ordered Mg0.5Cd0.5Se0.5Te0.25S0.25 [P1]; LC-ωPBE (remark: doubtful: it includes the strain energy of another functional's geometry); enthalpy of mixing ΔH_mix from the Cc end members MgCdSeTe and MgCdSeS: 12.40 meV per atom